Computed values

With WC, we obtain for Al3BP4 in P63mc (remark: doubtful: it includes the strain energy of another functional's geometry) a ΔE_mix vs. P63mc BP and P63mc AlP of 128.0 meV atom⁻¹.